DFT results

heavily antimony-doped 3C-SiC (F-43m) with 0.926% silicon-site substitution (4.5×10²⁰ cm⁻³), periodically repeated neutral dopants, lattice constants fixed at the undoped r2SCAN values, no SOC
functional: TASK on r²SCAN geometries
remark: the same calculation in HSE06 missed its lab check
computed Δ(EC − EV) on doping for the host-like band edges: -0.022 eV

gas-phase conversion of Ga(CH3)3 to Ga(SiHCl2)(CH3)2 via silylation by SiH2Cl2 with release of CH4
functional: transition-state theory with Eckart tunneling on ωB97M-V//ωB97X-D3(BJ)
remark: not checked against measurements
log10 of the fraction of collisions leading to reaction at 100 °C (high-pressure limit): -24.6
log10 of the fraction of collisions leading to reaction at 200 °C (high-pressure limit): -20.6
log10 of the fraction of collisions leading to reaction at 300 °C (high-pressure limit): -17.9
log10 of the fraction of collisions leading to reaction at 400 °C (high-pressure limit): -16.0

the gas-phase reaction Hf(CH3)2Cp2 + SiH3NHSiH3 → Hf(N(SiH3)2)(CH3)2Cp + CpH, second reactant: a molecular model of an imide bridge; surface modeled: silicon nitride
functional: transition-state theory with Eckart tunneling on PW6B95-D3(BJ)//ωB97X-D3(BJ)
remark: not checked against measurements
log10 k_HPL at 100 °C (k in cm³/molecule/s): -34.0
log10 k_HPL at 200 °C (k in cm³/molecule/s): -30.3
log10 k_HPL at 300 °C (k in cm³/molecule/s): -27.8
log10 k_HPL at 400 °C (k in cm³/molecule/s): -26.0

OH-terminated amorphous Ta2O5 (4.7 OH nm⁻²), reaction [C4H9O3P]H* + Ru(EtCp)2 → [C4H9O3P]Ru(EtCp)* + EtCpH (Ru(EtCp)2 = bis(ethylcyclopentadienyl)ruthenium) at a full inhibitor layer of butylphosphonic acid (bound by BuPO3H2 + OH* → PC4H10O3* + H2O; 4.7 per nm²), less one molecule per cell,, 10 Pa gas pressure, 1.27 nm² cell
functional: transition-state theory on HSE06-D3(BJ)//r²SCAN+rVV10
remark: not checked against measurements; from a constrained structure, not a true saddle; one patch of a glass that a learned potential made; the reference layer relaxed to a lower form; the slab has a lower form; with estimated vibrations
Arrhenius activation energy of the reaction from the adsorbed state at 250 °C: 1.21 eV
decadic logarithm of the rate coefficient in s⁻¹ for reaction out of the adsorbed state at 250 °C: 0.4
log10 of the reactive sticking probability at 250 °C: -17.3

gallium arsenide, fluorine dopant on an arsenic site (F_As), q = +2, F relaxed off-site, no electron–phonon scattering, defect density 1e20 cm⁻³
functional: HSE06 (partly with r²SCAN force constants) + T-matrix and Boltzmann transport
remark: the same calculation in r2SCAN missed its lab check on dopants that give free carriers; the defect's scattering is probably a little low
average rate of phonon scattering by defects at 0.5 THz: 0.17 ns⁻¹
average rate of phonon scattering by defects at 1 THz: 3.5 ns⁻¹
average rate of phonon scattering by defects at 1.5 THz: 29 ns⁻¹
average rate of phonon scattering by defects at 2 THz: 85 ns⁻¹
average rate of phonon scattering by defects at 3 THz: 86 ns⁻¹
average rate of phonon scattering by defects at 4 THz: 100 ns⁻¹

gallium nitride, gadolinium dopant on a gallium site (Gd_Ga), neutral defects, 1 × 10²⁰ cm⁻³, directionally averaged
functional: r²SCAN + T-matrix and Boltzmann transport
remark: this method missed its lab check
relative reduction in κph (300 K): 60 %
defect-induced thermal resistivity at room temperature: 6.2 m K/kW

amorphous InGaZnO4 of low density (5.53 g/cm³), O atom (bonded to 2 In and 2 Zn; 3.99 Å from the defect) at interstitial H (charge -1; as a hydroxyl; nearest metals Ga at 2.4 Å, In at 2.6 Å, In at 2.7 Å, Ga at 2.7 Å and Ga at 2.9 Å)
functional: LAK on r²SCAN geometries
remark: such values missed their lab check; a learned potential made the glass; metals trap two of the electrons, and in HSE06 such forms are almost never as stable as charge +1; the sign means little, as η is near 1
C_Q(¹⁷O): 0.97 MHz

gaseous Me2NNH2⁺, doublet, cation of: 1,1-dimethylhydrazine
functional: ωB97X-D3(BJ)
shortest distance between bonded carbon and hydrogen atoms: 1.088 Å
maximum bond length d_max(C–H): 1.094 Å
R_C–N: 1.458 Å
N–N separation: 1.319 Å
R_N–H: 1.012 Å

In-Ga-Zn oxide (amorphous, 3:1:2 metal atomic ratio), O atom (bonded to 2 In and 1 Ga at 1.88 to 2.17 Å), undefected host, quenched structure no. 1
functional: r²SCAN with semicore states
remark: such values missed their lab check; a learned potential made the glass
C_Q(¹⁷O): 4.86 MHz

three-coordinated Si defect (2 × Si, 1 × O neighbors) near the interface of Si(001) with HfO2, 0.6 Å into the Si from interface 2, the lower (001) face of Si against HfO2, total charge 0, reaction: Si• + NH3 → Si-NH2 + H
functional: DFT-HSE06
remark: one path at one site in one model; the bonds that change differ from those named; the released atom ends up bonded, not free; not checked against measurements
ETS relative to neutral DB + NH3(g): 0.52 eV
energy of the final state with respect to the neutral dangling bond plus free NH3: -0.02 eV

gaseous triethoxoantimony (Sb(OEt)3), C atom (bonded to 2 H, O and C; one of 3 alike), free molecule
functional: r²SCAN ΔSCF on r²SCAN+rVV10 geometries
remark: its lab check passed, but lacked some of these elements
carbon 1s ionisation energy referred to the vacuum level and calibrated against one measured line: 291.78 eV
C 1s BE shift from C with 4 bonded H neighbors in CH4 vapor: 0.94 eV
ΔBE_initial(C 1s) vs. C bonded to 4 H in CH4(g): 1.83 eV
final-state contribution to the C 1s core-level shift relative to C bonded to 4 H in gas-phase CH4: -0.89 eV

trigonal intermetallic Cu2Al3 in P-3m1, antisite aluminum on the copper sublattice (Al_Cu)
functional: PBEsol + defect scattering theory
remark: not checked against measurements
Δρ0,avg/c in the dilute limit: 4.56 μΩ cm per at.%